Crystal, System, Functional, Remark, Result
surface reaction CH3C(C)CHC(CH2)CH3_ads → CH3C(C)CHC(CH)CH3_ads + H_ads on single-crystal Ru(0001), -, harmonic transition-state theory on RPBE//rev-vdW-DF2, -, "lg(k_fwd/s⁻¹) at 200 °C 10.6; lg(k_fwd/s⁻¹) at 300 °C 11.1; lg(k_fwd/s⁻¹) at 400 °C 11.4; log10(k_rev/s⁻¹) at 300 °C, per site at unit coverages 5.8"
reaction Mo(CH3NCH2)(N(CH3)2)* → Mo(N(CH3)2)* + CH3NCH2* on Si-terminated hexagonal MoSi2(10-11), -, harmonic transition-state theory on RPBE//rev-vdW-DF2, "only an estimate, as no saddle converged", "lg(k_fwd/s⁻¹) at 200 °C 11.7; lg(k_fwd/s⁻¹) at 300 °C 11.8; lg(k_fwd/s⁻¹) at 400 °C 11.9; log10(k_rev/s⁻¹) at 300 °C, per site at unit coverages 9.3"
elementary step *Al(CH3)3Cl + *RhCl2 → *Al(CH3)2Cl + *Rh(CH3)Cl2 on the Rh(111) surface, -, harmonic transition-state theory on r2SCAN+rVV10//rev-vdW-DF2, "the same calculation in rev-vdW-DF2 missed its lab check on barriers; a pose with a barely broken bond is lower; only an estimate, as no saddle converged; the slab's lower magnetic state isn't used; further bonds break past the saddle", "log10 of the site-normalized forward rate constant in s⁻¹ at unit coverages, 200 °C 10.2; log10 of the site-normalized forward rate constant in s⁻¹ at unit coverages, 300 °C 10.5; log10 of the site-normalized forward rate constant in s⁻¹ at unit coverages, 400 °C 10.7"
the reaction Ta(NH3)Cl4* → TaCl4* + NH3* on N-terminated ε-TaN(10-11), -, harmonic transition-state theory on optB88-vdW//rev-vdW-DF2, the same calculation in rev-vdW-DF2 missed its lab check on barriers, "lg(k_fwd/s⁻¹) at 200 °C 3.0; lg(k_fwd/s⁻¹) at 300 °C 4.8; lg(k_fwd/s⁻¹) at 400 °C 6.2; log10(k_rev/s⁻¹) at 300 °C, per site at unit coverages -3.1"
the reaction MoO2F2* → MoOF2* + O* on Mo(110) precovered with 10.7 H per nm², 1.12 nm² cell, harmonic transition-state theory on RPBE//rev-vdW-DF2, "only an estimate, as no saddle converged; may be too fast, as any rise to the separated fragments isn't counted", "lg(k_fwd/s⁻¹) at 200 °C 10.1; lg(k_fwd/s⁻¹) at 300 °C 10.7; lg(k_fwd/s⁻¹) at 400 °C 11.0; log10 of the reactive sticking probability at 300 °C, assuming no blocking by the layer 0.0"
H2O* → OH* + H* on Ir(111) precovered with 9.7 O/nm², 1.03 nm² cell, harmonic transition-state theory on rev-vdW-DF2, "this method missed its lab check on clean surfaces' barriers; the layer rearranges into a higher form than its reference, and a lower one may exist; the search may have missed a lower arrangement of the layer", "lg(k_fwd/s⁻¹) at 200 °C 0.7; lg(k_fwd/s⁻¹) at 300 °C 2.7; lg(k_fwd/s⁻¹) at 400 °C 4.1; log10(k_rev/s⁻¹) at 300 °C, per site at unit coverages 10.3; log10 of the reactive sticking probability at 300 °C, assuming no blocking by the layer -10.9"
reaction C2H6* → 2 CH3* on Si/Ti-terminated C54-TiSi2(131) (axes a < b < c), -, harmonic transition-state theory on r2SCAN+rVV10//rev-vdW-DF2, the same calculation in rev-vdW-DF2 missed its lab check on barriers, "lg(k_fwd/s⁻¹) at 200 °C -10.7; lg(k_fwd/s⁻¹) at 300 °C -6.8; lg(k_fwd/s⁻¹) at 400 °C -4.0; log10(k_rev/s⁻¹) at 300 °C, per site at unit coverages -6.3; log10 of the reaction probability per gas-surface collision at 300 °C -16.4"
surface reaction MoNF2(ads) → MoNF(ads) + F(ads) on the Mo/N-terminated (001) plane of β-Mo2N, -, harmonic transition-state theory on optB88-vdW//rev-vdW-DF2, the same calculation in rev-vdW-DF2 missed its lab check on barriers, "lg(k_fwd/s⁻¹) at 200 °C 7.0; lg(k_fwd/s⁻¹) at 300 °C 8.2; lg(k_fwd/s⁻¹) at 400 °C 9.0; log10(k_rev/s⁻¹) at 300 °C, per site at unit coverages 7.3"
surface decomposition of SiH3I* to SiH2I* + H* on the Si termination of CoSi2(111), -, harmonic transition-state theory on r2SCAN+rVV10//rev-vdW-DF2, the same calculation in rev-vdW-DF2 missed its lab check on barriers; the saddle is mainly another motion than the bond's breaking, "lg(k_fwd/s⁻¹) at 200 °C 10.2; lg(k_fwd/s⁻¹) at 300 °C 10.6; lg(k_fwd/s⁻¹) at 400 °C 10.8; log10(k_rev/s⁻¹) at 300 °C, per site at unit coverages -0.6; log10 of the reaction probability per gas-surface collision at 300 °C -1.8"
dissociation step *CH2N(CH2)CH2C(CH2)O → *CH2C(CH2)O + *CH2NCH2 on the (111) facet of Cu, -, harmonic transition-state theory on rev-vdW-DF2, this method missed its lab check on barriers, "lg(k_fwd/s⁻¹) at 200 °C 4.0; lg(k_fwd/s⁻¹) at 300 °C 5.6; lg(k_fwd/s⁻¹) at 400 °C 6.8; log10(k_rev/s⁻¹) at 300 °C, per site at unit coverages 3.9"
surface dissociation step NHCHCHN* + * → NCHCHN* + H* on Al/Ni-terminated NiAl(110), -, harmonic transition-state theory on optB88-vdW//rev-vdW-DF2, the same calculation in rev-vdW-DF2 missed its lab check on barriers, "lg(k_fwd/s⁻¹) at 200 °C 2.9; lg(k_fwd/s⁻¹) at 300 °C 4.6; lg(k_fwd/s⁻¹) at 400 °C 5.9; log10(k_rev/s⁻¹) at 300 °C, per site at unit coverages 2.9"
the reaction MoCl5* → MoCl4* + Cl* on Si-terminated Mo5Si3(110), -, harmonic transition-state theory on optB88-vdW//rev-vdW-DF2, the same calculation in rev-vdW-DF2 missed its lab check on barriers; it probably has a faster way to split, lg(k_fwd/s⁻¹) at 200 °C 11.7; lg(k_fwd/s⁻¹) at 300 °C 12.0; lg(k_fwd/s⁻¹) at 400 °C 12.1; log10 of the reaction probability per gas-surface collision at 300 °C 0.0
reaction CH3C(O)NCH2* + O* → CH3C(O)NCH* + OH* on the Ni(111) surface, -, harmonic transition-state theory on optB88-vdW//rev-vdW-DF2, the same calculation in rev-vdW-DF2 missed its lab check on barriers, "log10 of the site-normalized forward rate constant in s⁻¹ at unit coverages, 200 °C -0.9; log10 of the site-normalized forward rate constant in s⁻¹ at unit coverages, 300 °C 1.6; log10 of the site-normalized forward rate constant in s⁻¹ at unit coverages, 400 °C 3.4; log10(k_rev/s⁻¹) at 300 °C, per site at unit coverages 3.8"
surface reaction cyclo[CH2CH2CHCHCH](ads) → CpH(ads) + H(ads) on Al3Ti(110) with Al termination, -, harmonic transition-state theory on rev-vdW-DF2, this method missed its lab check on barriers, "lg(k_fwd/s⁻¹) at 200 °C 4.4; lg(k_fwd/s⁻¹) at 300 °C 5.9; lg(k_fwd/s⁻¹) at 400 °C 7.0; log10(k_rev/s⁻¹) at 300 °C, per site at unit coverages 8.2"
SiH2Cl* dissociation to SiHCl* + H* over Si-terminated TiSi(210) (lattice constants b < c < a), -, harmonic transition-state theory on r2SCAN+rVV10//rev-vdW-DF2, the same calculation in rev-vdW-DF2 missed its lab check on barriers, "lg(k_fwd/s⁻¹) at 200 °C 10.4; lg(k_fwd/s⁻¹) at 300 °C 10.9; lg(k_fwd/s⁻¹) at 400 °C 11.3; log10(k_rev/s⁻¹) at 300 °C, per site at unit coverages 11.5"
the reaction CH3C(O)NC* → CH3* + CNCO* on Co(0001), -, harmonic transition-state theory on r2SCAN+rVV10//rev-vdW-DF2, the same calculation in rev-vdW-DF2 missed its lab check on barriers, "lg(k_fwd/s⁻¹) at 200 °C -6.5; lg(k_fwd/s⁻¹) at 300 °C -3.2; lg(k_fwd/s⁻¹) at 400 °C -0.9; log10(k_rev/s⁻¹) at 300 °C, per site at unit coverages 1.5"
surface decomposition of CH3NH2* to CH2NH2* + H* on the Si termination of TaSi2(10-12), -, harmonic transition-state theory on r2SCAN+rVV10//rev-vdW-DF2, the same calculation in rev-vdW-DF2 missed its lab check on barriers, "lg(k_fwd/s⁻¹) at 200 °C -0.7; lg(k_fwd/s⁻¹) at 300 °C 1.6; lg(k_fwd/s⁻¹) at 400 °C 3.2; log10(k_rev/s⁻¹) at 300 °C, per site at unit coverages -2.1; log10 of the reaction probability per gas-surface collision at 300 °C -6.2"
reaction AlH2(N(CH3)2)* → AlH2* + N(CH3)2* on Al-terminated θ-CuAl2(001), -, harmonic transition-state theory on r2SCAN+rVV10//rev-vdW-DF2, the same calculation in rev-vdW-DF2 missed its lab check on barriers, "lg(k_fwd/s⁻¹) at 200 °C 2.4; lg(k_fwd/s⁻¹) at 300 °C 4.4; lg(k_fwd/s⁻¹) at 400 °C 5.8; log10(k_rev/s⁻¹) at 300 °C, per site at unit coverages 6.8; log10 of the reaction probability per gas-surface collision at 300 °C 0.0"
surface decomposition of CH2N* to HCN* + H* on the Si termination of Mo3Si(110), -, harmonic transition-state theory on rev-vdW-DF2, this method missed its lab check on barriers, "lg(k_fwd/s⁻¹) at 200 °C 2.4; lg(k_fwd/s⁻¹) at 300 °C 4.3; lg(k_fwd/s⁻¹) at 400 °C 5.6; log10(k_rev/s⁻¹) at 300 °C, per site at unit coverages 8.8"